Simulation summary

At the HSE06 (partly with r2SCAN force constants) + T-matrix and Boltzmann transport level, a Ce-for-Al substitution in alpha-aluminum(III) oxide (defects of charge +1 at 1 × 10²⁰ cm⁻³, no scattering by free electrons or holes) (remark: the same calculation in r2SCAN missed its lab check on dopants that give free carriers; the defect's scattering is probably a little low; may not be converged in the phonon mesh) shows a lattice thermal conductivity perpendicular to the c axis at room temperature of 24.2 W/(m K) and a lattice thermal conductivity along the c axis at room temperature of 25.1 W/(m K).

According to transition-state theory on r2SCAN+rVV10, an isolated Ag adatom at a close-packed step of the Ag(100) surface (remark: this method missed its lab check on barriers) has a hopping rate per path for step descent at 25 °C of 2.0 s⁻¹, a hopping rate per path for step descent at 100 °C of 540 s⁻¹, a hopping rate per path for step descent at 250 °C of 320000 s⁻¹ and a hopping rate per path for step descent at 400 °C of 1.1e+07 s⁻¹.

At the harmonic transition-state theory on r2SCAN+rVV10//rev-vdW-DF2 level, the surface step IrF2* + H* → IrF* + HF* on the Al/Ir-terminated (110) face of IrAl (remark: the same calculation in rev-vdW-DF2 missed its lab check on barriers; the surface itself rearranges; a lower path, on which other bonds change too, may exist; only an estimate, as no saddle converged; further bonds break past the saddle) shows a 200 °C forward rate constant per site at unit coverages, log10(k/s⁻¹) of -2.4, a 300 °C forward rate constant per site at unit coverages, log10(k/s⁻¹) of 0.3, a 400 °C forward rate constant per site at unit coverages, log10(k/s⁻¹) of 2.1 and a log₁₀(k_−1/s⁻¹), reverse step, per site with θ = 1 for each reacting adsorbate, T = 300 °C of 5.2.

According to ωB97M-V//ωB97X-D3(BJ), the gas-phase dissociation Ga(SH)⁻ → Ga + SH⁻ (remark: not checked against measurements) has a 0 K dissociation energy of 1.50 eV.

According to r2SCAN+rVV10, scandium-doped zinc blende AlN, 25 at.% on the cation sublattice (zero pressure, one Al36Sc12N48 SQS) (remark: not checked against measurements) has a relative energy with respect to the wurtzite phase of 64.8 meV per formula unit.

At the GGA-PBEsol level, Ga migration by the vacancy mechanism in zinc-blende InP [F-43m] (path: the lowest for long-range travel, on In's site, paired with a vacancy of In, charge -3) (remark: the same calculation in r2SCAN missed its lab check) shows a migration volume (positive if pressure raises the barrier) of 0.0 Å³, a minimum ∂E_m/∂ε_biax over orientations, (001) plane, tensile strain positive of -48 meV/%, a strain derivative of the migration barrier for biaxial strain in the (001) plane (tensile positive), maximum over orientations of 95 meV/%, a lowest (signed) strain coefficient of the migration energy among orientations, under uniaxial tension along [110] of -25 meV/% and a largest (most positive) strain coefficient of the migration energy among orientations, under uniaxial tension along [110] of 57 meV/%.

According to r2SCAN+rVV10, the reaction C6H11* + H2 → C6H12 + H* at a full inhibitor layer of 3-hexyne (bound by hexyne + H* → C6H11*; 2.8 per nm²) on Cu2O(100) with 5.6 bridging OH/nm² (model of native copper oxide) (A = 1.43 nm² per cell) (remark: this method missed its lab check on layers' densities and losses; a spin crossing wasn't calculated) has a ΔE‡ (from the adsorbed state) of 1.89 eV and a transition-state level, with the zero of energy at the separated reactants of 1.84 eV.

At the GGA-PBEsol level, the W-decorated (20-21)[1-210] symmetric tilt grain boundary in hcp Ru (GB solute coverage = 1.39 atoms nm⁻²) (remark: the same calculation in r2SCAN missed its lab check) shows a strongest-binding-site segregation energy, relative to the most stable site in bulk Ru (negative if bound) of -0.24 eV.

According to ωB97M-V/SMD//B3LYP-D4, Si-Si bond oxidation by H2SO5 in water (silicon cluster model Si(SiH3)2(OH)-SiH3) (3 further explicit waters, etchant at 1 mol/L, its parts already together, an alternative to the lowest path found, one-step oxidation) (remark: this method missed its lab check) has an overall free-energy barrier ΔG‡ (25 °C, largest climb from the reactants or any earlier minimum) of 116.4 kJ mol⁻¹.

At the r²SCAN level, an extra Al atom in hydrogenated amorphous silicon carbide (SiC:H) with 42% H (mean over cells' lowest sites) (remark: not checked against measurements; the glass is a bond-switching model; a charge between them is left out, as it didn't stay on the guest; inside a band) shows a charge-state transition level (+1/+3) referenced to the VBM of -0.40 eV.

At the optB88-vdW//rev-vdW-DF2 level, the C(CH2CH3)CH2CH2CH2CH2CH2 ring adsorbed on Mo(321) (remark: the same calculation in rev-vdW-DF2 missed its lab check) shows a reaction energy of formation from gaseous CH4 and gaseous H2 of 4.38 eV.

According to r²SCAN, an In atom (bonded to 4 O at 2.01 to 2.10 Å) in amorphous multicomponent oxide with In, Ga and Zn cations in a mole ratio of 2:2:1 (pristine, quenched model 2) (remark: such values missed their lab check, which had only other elements; a learned potential made the glass) has a ¹¹⁵In C_Q of 241 MHz and a quadrupolar asymmetry of 0.67.

At the r2SCAN on rescaled PBEsol geometries level, a freestanding [100]-oriented nanowire, 1.48 nm in diameter, of platinum (Pt) [Fm-3m, No. 225] (45 atoms per unit cell) shows a N(E_F) of 2.21 states/(eV atom).

According to rev-vdW-DF2, CHCHC on Ir(211) has a d(C_ads–Ir_surf), shortest of 2.00 angstrom, a r_max(C–C), adsorbate-internal bonds of 1.45 angstrom and an intra-adsorbate C–H bond length of 1.10 angstrom.

According to r2SCAN+rVV10, a free-standing HfO2 slab (parent phase: monoclinic P21/c, orientation: (011), cation layers: 8) (O → NH substitution, 3 per 37 Å² on each side) (remark: not checked against measurements) has a cation-plane spacing d(1–2), numbered from the outermost plane, mean of top and bottom of 1.353 angstrom, a cation-plane spacing d(2–3), numbered from the outermost plane, mean of top and bottom of 2.170 angstrom, a cation-plane spacing d(3–4), numbered from the outermost plane, mean of top and bottom of 1.517 angstrom and a cation-plane spacing d(4–5), numbered from the outermost plane, mean of top and bottom of 2.146 angstrom.

At the r²SCAN level, a C–Cu defect pair (C_O–Cu_i) in α-quartz silicon(IV) oxide (net charge -1 e) (remark: such values missed their lab check) shows an initial-state Si 2p BE shift vs. pristine bulk (one atom, 0.7 Å from defect center) of -1.40 eV, an initial-state O 1s BE shift vs. pristine bulk (one atom, 1.2 Å from defect center) of 0.03 eV, an initial-state O 1s BE shift vs. pristine bulk (one atom, 1.6 Å from defect center) of -1.03 eV, an initial-state O 1s BE shift vs. pristine bulk (one atom, 1.8 Å from defect center) of -0.95 eV, an initial-state O 1s BE shift vs. pristine bulk (one atom, 3.2 Å from defect center) of -2.42 eV and an initial-state O 1s BE shift vs. pristine bulk (one atom, 3.4 Å from defect center) of -0.92 eV.